Computed values

compound  space group  expt.  functional  remark  enthalpy of formation [eV atom⁻¹]
BN  P-6m2  BN (hexagonal, P63/mmc): formation enthalpy -254.4 kJ/mol (298 K)  r²SCAN+rVV10  doubtful: it includes the strain energy of another functional's geometry  -1.45
CoNiAl2  P21  -  vdW-DF2  doubtful: it includes the strain energy of another functional's geometry  -0.46